According to RPBE ΔSCF on r2SCAN+rVV10 geometries, a surface Mo atom (bonded to 10 Mo, and to C of the adsorbate; level with the adsorbate-free surface's top heavy atom; one of 2 alike) beside intact adsorbed benzotriazole on pristine Mo(110) (coverage 0.89 per nm²) (remark: its lab check passed, but had no case like this) has a Mo 3d5/2 core-electron binding energy (CEBE) from EF on a scale anchored to one measured line of 227.62 eV and a Mo 3d5/2 relative binding energy (substrate line set to zero) of -0.27 eV.